DFT results

- As3 Cd1 Mg1 P1 Pb1 Si1 [P1]: SevenNet-0 (machine-learned potential) formation energy -0.13 eV/atom
- As2 Ca1 Ir1 Ru1 [I$\bar{4}$m2]: rev-vdW-DF2 formation energy -0.58 eV/atom
- S2 Se1 Zn3 [Immm]: PBEsol formation energy -0.50 eV/atom
- Al4 Ti5 Y1 [P4/mmm]: PBEsol formation energy -0.24 eV/atom
- Bi2 Sb1 Sc3 [P$\bar{3}$m1]: MACE-MPA-0 (machine-learned potential) formation energy -0.76 eV/atom
- Al1 As2 Ga5 Sb4 [P3m1]: r²SCAN formation energy -0.28 eV/atom
- Fr1 Ga1 S2 [C2/c]: r2SCAN+rVV10 formation energy -1.29 eV/atom
- Ru3PtCu2Al6 [I4mm]: TM formation energy -0.62 eV/atom
- Al1 Se1 [R3m]: LDA formation energy -0.72 eV/atom
- LiTiTe2 [P-3m1]: HSE06 formation energy -1.04 eV/atom
- In1 N1 Ti3 [Pmmm]: r²SCAN formation energy -1.00 eV/atom
- N6 Ti4 V1 Zr1 [R3]: PBEsol formation energy -1.69 eV/atom
- Ga3 In2 P4 Sb1 [Cm]: LDA (remark: doubtful: it includes the strain energy of another functional's geometry) formation energy -0.24 eV/atom
- Au2 S1 Se2 Sn1 [Cmc2$_1$]: LDA (remark: doubtful: it includes the strain energy of another functional's geometry) formation energy -0.04 eV/atom
- Cl8 Hf1 Zr3 [R3m]: rev-vdW-DF2 (remark: doubtful: it includes the strain energy of another functional's geometry) formation energy -1.85 eV/atom
- Ti4Cu [I4/m]: vdW-DF-cx formation energy 0.00 eV/atom
- La1 Mg6 Ti1 [P4/mmm]: HSE06 (remark: not the ground state; doubtful: it includes the strain energy of another functional's geometry) formation energy 0.02 eV/atom
- RbHgAlF6 [P312]: SCAN (remark: doubtful: it includes the strain energy of another functional's geometry) formation energy -2.93 eV/atom
- Ba1 Cu2 Mg1 O8 V2 [P$\bar{3}$]: LDA formation energy -2.52 eV/atom
- Ti3PtCo2 [P4/mmm]: PBEsol formation energy -0.57 eV/atom
- TeO2 [P42/mbc]: SCAN+rVV10 formation energy -1.13 eV/atom; vs observed: TeO2 (P41212): formation enthalpy -1.115 eV/atom (298 K)
- Ba1 Y1 [Pmmn]: r²SCAN formation energy 0.26 eV/atom
- Al1 Cd1 P1 S1 [R3m]: r²SCAN formation energy -0.78 eV/atom
- Hf1 Mn1 Ru2 [P4/mmm]: AM05 (remark: doubtful: it includes the strain energy of another functional's geometry) formation energy -0.28 eV/atom